Task: estimate the HSE12 result for InCo2Mn (Fm-3m).
Answer: net magnetic moment 1.98 μB per atom

Q: What does r2SCAN meta-GGA give for Cu2NiEu (R3m)?
A: The net magnetic moment is 1.76 μB per atom.

Q: What does DFT-LDA give for Ni3Co5 (Cmmm)?
A: The net magnetic moment is 1.24 μB per atom.

Task: estimate the TASK result for Pt3V (P6_3/mmc) (spins antiparallel between neighbouring (0001) planes).
Answer: net magnetic moment 0.00 μB per atom
As measured, Pt3V (Cu3Au type, Pm-3m) has a saturation moment per atom of 0.0253 μB (atomically ordered).

Q: What does r2SCAN meta-GGA give for SnV4CGe4 (I-4m2)?
A: The net magnetic moment is 0.55 μB per atom.

Q: What does BLYP give for NiPdCo2Pt4 (Amm2)?
A: The net magnetic moment is 0.77 μB per atom.

Q: What does DFT-LDA give for TiCoNi2 (P4/mmm) (+2% biaxial strain in the (001) plane)?
A: The net magnetic moment is 0.09 μB per atom.

Task: estimate the DFT (PBEsol) result for CoPt2Pd5 (I4/mmm) (remark: doubtful).
Answer: net magnetic moment 0.50 μB per atom

Q: What does r2SCAN meta-GGA give for IrCo5 (P-62m) (+3.6% shear strain between [1-100] and [0001])?
A: The net magnetic moment is 1.62 μB per atom.

Task: estimate the HLE17 result for Ba2PrRuO6 (P4/mmm) (+4.5% uniaxial strain along [100]) (remark: doubtful).
Answer: net magnetic moment 0.41 μB per atom

Task: estimate the r2SCAN meta-GGA result for Pd3Fe5Cr2 (P2/m) (under +1.12% shear between [001] and [010]) (remark: doubtful: the cells may be in different spin or electronic states, so their differences needn't come from the stated change).
Answer: net magnetic moment 2.08 μB per atom

Q: What does HSE06 hybrid DFT give for Sm4SbSe3 (I4/mmm) ((001) biaxial strain, ε = -1%) (remark: doubtful: the cells may be in different spin or electronic states, so their differences needn't come from the stated change)?
A: The net magnetic moment is 2.88 μB per atom.

Task: estimate the HSE06 hybrid DFT result for Sc3Ag3ReSe8 (R-3m).
Answer: net magnetic moment 0.20 μB per atom

Task: estimate the r2SCAN meta-GGA result for V2OH2F2 (C2/c) (+2.4% shear strain between [010] and [001]).
Answer: net magnetic moment 0.57 μB per atom

Task: estimate the HSE06 hybrid DFT result for Co5Pd (P-3m1).
Answer: net magnetic moment 1.65 μB per atom

Task: estimate the MS-PBEl result for RuCs2Cl5Br (I4mm) (+1.5% strain applied along the [100] axis).
Answer: net magnetic moment 0.22 μB per atom

Task: estimate the DFT (PBEsol) result for CoAu2CuGe2 (C2/m) (on the lattice of CoAu2CuSn2).
Answer: net magnetic moment 0.00 μB per atom

Task: estimate the DFT (PBEsol) result for monoclinic NiNaO2.
Answer: net magnetic moment 0.25 μB per atom

Q: What does WC give for FeAgS2 (P6_3/mmc)?
A: The net magnetic moment is 0.25 μB per atom.

Q: What does vdW-DF2 give for In3AlRh2Cu2Fe4Hf4 (Fmm2)?
A: The net magnetic moment is 0.00 μB per atom.

Q: What does LAK give for Fe3Se4 (C2/m) (-1% strain applied along the [100] axis)?
A: The net magnetic moment is 0.66 μB per atom.
Measurements on unstrained Fe3Se4 (ordered NiAs type, C2/m) find a saturation moment per atom of 0.0986 μB.

Q: What does r2SCAN meta-GGA give for Cr2BaAs2O8 (P1)?
A: The net magnetic moment is 0.61 μB per atom.

Q: What does r2SCAN meta-GGA give for InCo6O8 (Fm-3m)?
A: The net magnetic moment is 0.47 μB per atom.

Task: estimate the DFT (PBEsol) result for Mn2AgSnTe4 (I-42m) (on the lattice of Mn2AgSnSe4).
Answer: net magnetic moment 0.00 μB per atom

Q: What does r²SCAN+rVV10 give for Al2Mn3Si (Cmmm)?
A: The net magnetic moment is 1.24 μB per atom.

Task: estimate the r²SCAN+rVV10 result for Sn2VS3Te2Se (Cm).
Answer: net magnetic moment 0.13 μB per atom

Task: estimate the r2SCAN meta-GGA result for Ag4Ni3Mo (R3m).
Answer: net magnetic moment 0.23 μB per atom

Task: estimate the TPSS result for MoCo3 (P6_3/mmc) (at the lattice parameters of Co3Ni).
Answer: net magnetic moment 0.24 μB per atom

Task: estimate the DFT-LDA result for AgCuCo6 (Pmm2).
Answer: net magnetic moment 1.22 μB per atom

Q: What does MS1 give for Ni4Co4N (I4/mmm) (+2.4% strain applied along the [001] axis)?
A: The net magnetic moment is 1.01 μB per atom.

Q: What does r²SCAN+SOC give for RuCr3V2 (R-3m)?
A: The net magnetic moment is 0.27 μB per atom.

Task: estimate the r2SCAN meta-GGA result for Zn3Au4Mn (I4/mmm).
Answer: net magnetic moment 0.52 μB per atom